| crystal | symmetry | method | remark | result |
|---|---|---|---|---|
| Sc4IrAl | F-43m | r2SCAN meta-GGA | - | elastic constant C11 148 GPa; elastic constant C12 54.7 GPa; elastic constant C44 28.0 GPa |
| triclinic Br1 Er1 Mo1 O4 | No. 2 | r2SCAN meta-GGA | - | elastic constant C44 15.5 GPa; elastic constant C55 29.0 GPa; elastic constant C66 18.3 GPa; elastic constant C14 -2.1 GPa; elastic constant C15 6.2 GPa; elastic constant C16 6.0 GPa |
| La3Ti2O7 | Fmmm | r2SCAN+U | - | elastic constant C44 55.4 GPa; elastic constant C55 10.5 GPa; elastic constant C66 54.2 GPa |
| rhombohedral Bi2 Fe1 O6 Y1 | No. 146 | r2SCAN+U | - | elastic constant C15 -13.2 GPa |
| orthorhombic Mg5 Sc6 Sn1 | No. 65 | r2SCAN meta-GGA | - | elastic constant C44 63.0 GPa; elastic constant C55 63.6 GPa; elastic constant C66 9.0 GPa |
| rhombohedral Ga1 S1 Y2 | No. 166 | r2SCAN meta-GGA | - | elastic constant C11 129 GPa; elastic constant C12 39.0 GPa; elastic constant C13 58.2 GPa; elastic constant C33 131 GPa; elastic constant C44 70.4 GPa; elastic constant C14 30.6 GPa |
| monoclinic Fe7 Mn1 O32 P8 | No. 6 | r2SCAN+U | - | elastic constant C11 129 GPa; elastic constant C12 7.4 GPa; elastic constant C13 41.9 GPa; elastic constant C22 151 GPa; elastic constant C23 2.6 GPa; elastic constant C33 157 GPa |
| CoRu4Ir4 | I4/mmm | r2SCAN meta-GGA | - | elastic constant C11 643 GPa; elastic constant C12 136 GPa; elastic constant C13 213 GPa; elastic constant C33 538 GPa; elastic constant C44 254 GPa; elastic constant C66 156 GPa |
| NdMnO3 | Pnma | r2SCAN+U | - | elastic constant C11 152 GPa; elastic constant C12 135 GPa; elastic constant C13 106 GPa; elastic constant C22 296 GPa; elastic constant C23 137 GPa; elastic constant C33 259 GPa |
| LiGaBr3 | P21/m | r2SCAN+rVV10 | - | elastic constant C11 34.3 GPa; elastic constant C12 11.2 GPa; elastic constant C13 9.0 GPa; elastic constant C22 32.7 GPa; elastic constant C23 11.9 GPa; elastic constant C33 32.5 GPa |
| triclinic Ag2 As1 S4 Te1 | No. 1 | r2SCAN+rVV10 | - | elastic constant C24 3.2 GPa; elastic constant C25 1.8 GPa; elastic constant C26 4.9 GPa; elastic constant C34 0.1 GPa; elastic constant C35 3.5 GPa; elastic constant C36 1.0 GPa |
| monoclinic Al3 Cr1 | No. 12 | r2SCAN meta-GGA | - | elastic constant C11 175 GPa; elastic constant C12 62.9 GPa; elastic constant C13 46.4 GPa; elastic constant C22 158 GPa; elastic constant C23 58.5 GPa; elastic constant C33 203 GPa |
| orthorhombic Nb1 Rh6 Ti5 | No. 71 | r2SCAN meta-GGA | - | elastic constant C44 84.3 GPa; elastic constant C55 92.3 GPa; elastic constant C66 73.4 GPa |
| triclinic F11 O1 V4 | No. 1 | r2SCAN+U | - | elastic constant C11 67.9 GPa; elastic constant C12 38.6 GPa; elastic constant C13 -36.9 GPa; elastic constant C22 112 GPa; elastic constant C23 -9.0 GPa; elastic constant C33 152 GPa |
| orthorhombic Ca2 Ge1 N1 | No. 63 | r2SCAN meta-GGA | - | elastic constant C11 109 GPa; elastic constant C12 39.0 GPa; elastic constant C13 42.6 GPa; elastic constant C22 86.4 GPa; elastic constant C23 30.4 GPa; elastic constant C33 128 GPa |
| Sm(SO4)(OH) | P21/c | r2SCAN meta-GGA | - | elastic constant C46 18.1 GPa |
| monoclinic C6 Cs2 Fe1 N6 Rb1 | No. 14 | r2SCAN meta-GGA | - | elastic constant C46 -1.2 GPa |
| triclinic ordered TiGe₀.₂₅Si₁.₇₅ | No. 2 | r2SCAN meta-GGA | - | elastic constant C45 0.0 GPa; elastic constant C46 -0.1 GPa; elastic constant C56 -3.4 GPa |
| Y6Bi3SbAs2 | C2/m | r2SCAN+rVV10 | - | elastic constant C11 154 GPa; elastic constant C12 23.6 GPa; elastic constant C13 26.9 GPa; elastic constant C22 120 GPa; elastic constant C23 59.6 GPa; elastic constant C33 119 GPa |
| CaLa2As2 | P4/mbm | r2SCAN+rVV10 | - | elastic constant C11 110 GPa; elastic constant C12 35.4 GPa; elastic constant C13 36.0 GPa; elastic constant C33 128 GPa; elastic constant C44 39.4 GPa; elastic constant C66 43.4 GPa |
| monoclinic Bi2 La4 N2 Sb1 | No. 12 | r2SCAN+rVV10 | - | elastic constant C44 19.7 GPa; elastic constant C55 26.1 GPa; elastic constant C66 22.6 GPa; elastic constant C15 -5.5 GPa; elastic constant C25 -3.6 GPa; elastic constant C35 4.9 GPa |
| Mg2CuGe2 | C2/m | r2SCAN meta-GGA | - | elastic constant C46 13.1 GPa |
| Cu4In3AlSe8 | P1 | r2SCAN meta-GGA | - | elastic constant C45 -0.1 GPa; elastic constant C46 0.0 GPa; elastic constant C56 -0.3 GPa |
| monoclinic Cu2 O2 Pb1 | No. 15 | r2SCAN meta-GGA | - | elastic constant C46 1.8 GPa |
| monoclinic Ag1 O8 Pt1 S2 | No. 12 | r2SCAN meta-GGA | - | elastic constant C46 1.2 GPa |
| triclinic C₁₂H₈O₄ | No. 2 | r2SCAN+rVV10 | - | elastic constant C24 -21.8 GPa; elastic constant C25 10.0 GPa; elastic constant C26 -9.0 GPa; elastic constant C34 -63.2 GPa; elastic constant C35 31.1 GPa; elastic constant C36 -26.3 GPa |
| orthorhombic PZO | - | r2SCAN meta-GGA | - | elastic constant C44 71.4 GPa; elastic constant C55 62.6 GPa; elastic constant C66 72.7 GPa |
| monoclinic Ga1 Pt2 Sn1 Sr1 | No. 11 | r2SCAN meta-GGA | elastically unstable | elastic constant C11 129 GPa; elastic constant C12 67.3 GPa; elastic constant C13 95.7 GPa; elastic constant C22 139 GPa; elastic constant C23 92.3 GPa; elastic constant C33 116 GPa |
| hexagonal Al3 Ge2 Pd1 Sc3 | No. 189 | r2SCAN meta-GGA | - | elastic constant C11 183 GPa; elastic constant C12 67.8 GPa; elastic constant C13 70.6 GPa; elastic constant C33 198 GPa; elastic constant C44 92.9 GPa |
| trigonal B2 Ca1 O6 Zn2 | No. 147 | r2SCAN+rVV10 | elastically unstable | elastic constant C11 214 GPa; elastic constant C12 93.2 GPa; elastic constant C13 31.6 GPa; elastic constant C33 57.8 GPa; elastic constant C44 -26.5 GPa; elastic constant C14 -10.3 GPa |
| tetragonal Rh5 Sb5 Ta4 | No. 82 | r2SCAN meta-GGA | - | elastic constant C16 -9.7 GPa |
| triclinic Eu8 In3 | No. 2 | r2SCAN meta-GGA | - | elastic constant C44 13.2 GPa; elastic constant C55 15.6 GPa; elastic constant C66 15.6 GPa; elastic constant C14 0.9 GPa; elastic constant C15 -2.0 GPa; elastic constant C16 0.4 GPa |